Simulation summary

Within SOGGA, CoGe4Pt7 (#6) (remark: doubtful: it includes the strain energy of another functional's geometry) is found to have a ΔH_mix relative to Co2Ge (Pnma) and Pt2Ge (Pnma) of 41.69 meV per atom.